compound; symmetry; case; method; remark; top zone-centre optical mode [cm^-1]
V₂Pd₅Pt; I4/mmm; -; DFT-PBEsol; "not the ground state; without LO-TO splitting"; 252
AgAcPH; P4/nmm; +2.4% shear strain between [100] and [001]; DFT-r2SCAN; without LO-TO splitting; 921